Computed values

[DFT (r2SCAN)] AuAg3C4N4S4 in Pm, monoclinic: maximum zone-centre vibrational frequency of the computational cell = 2188 cm^-1
[DFT-PBEsol] pyrite-type PdAs2: maximum zone-centre vibrational frequency of the computational cell = 259.0 cm^-1, Poisson's ratio from the Hill-averaged bulk and shear moduli = 0.306, polycrystalline longitudinal elastic wave velocity vl = 5.106 km/s, transverse sound velocity vt of the polycrystalline aggregate = 2.699 km/s, θD from the mean sound velocity = 343.6 K
[PET-OMat-S (machine-learned potential)] iron cobalt telluride FeCoTe2 in P-3m1, trigonal: maximum zone-centre vibrational frequency of the computational cell = 216.9 cm^-1, enthalpy of mixing ΔH_mix from the P63/mmc end members CoTe and FeTe = 17.95 meV atom⁻¹
[DFT-PBEsol] potassium sodium cadmium arsenide KNaCd2As2 in P4mm, tetragonal: maximum zone-centre vibrational frequency of the computational cell = 177.6 cm^-1
[DFT (r2SCAN)] Sn3PbTe2Se2 in Cmmm, orthorhombic: maximum zone-centre vibrational frequency of the computational cell = 132.6 cm^-1
[hybrid DFT (HSE06)] NaK2I2Br in Immm, orthorhombic: maximum zone-centre vibrational frequency of the computational cell = 133.0 cm^-1
[PET-OMat-S (machine-learned potential)] In4Al2NAs5 in Pm: maximum zone-centre vibrational frequency of the computational cell = 457.4 cm^-1
[GFN1-xTB (tight binding)] tin germanide SnGe3 in Imm2, orthorhombic: maximum zone-centre vibrational frequency of the computational cell = 237.9 cm^-1
[DFT-PBEsol] In3AlZnCdO8 in R3m, rhombohedral: maximum zone-centre vibrational frequency of the computational cell = 658.3 cm^-1
[DFT-PBEsol] copper indium gallium selenide Cu2InGaSe4 in I-42m, tetragonal: maximum zone-centre vibrational frequency of the computational cell = 249.1 cm^-1
[PET-OMat-S (machine-learned potential)] Zn2Si in Fm-3m: maximum zone-centre vibrational frequency of the computational cell = 280.2 cm^-1
[DFT (r2SCAN)] lithium silver indium chloride LiAgInCl3 in Imm2, orthorhombic: maximum zone-centre vibrational frequency of the computational cell = 342.0 cm^-1
[SevenNet-l3i5 (machine-learned potential)] silver bismuth oxide AgBiO2 in C2/m, monoclinic: maximum zone-centre vibrational frequency of the computational cell = 525.2 cm^-1
[DFT (r2SCAN)] Ag4TiGeS6 in P1: maximum zone-centre vibrational frequency of the computational cell = 452.4 cm^-1, enthalpy of mixing ΔH_mix from the Cc end members Ag2GeS3 and Ag2TiS3 = -3.964 meV atom⁻¹
[DFT (r2SCAN)] aluminum gallium phosphide AlGa3P4 in Amm2, orthorhombic: maximum zone-centre vibrational frequency of the computational cell = 458.0 cm^-1, enthalpy of mixing ΔH_mix from the P42/mnm end members AlP and GaP = 3.251 meV atom⁻¹
[r2SCAN+D3(BJ)-ATM] SiGeN2O in P1, triclinic: maximum zone-centre vibrational frequency of the computational cell = 967.0 cm^-1, enthalpy of mixing ΔH_mix from the Cc end members Ge2N2O and Si2N2O = 0.041 meV atom⁻¹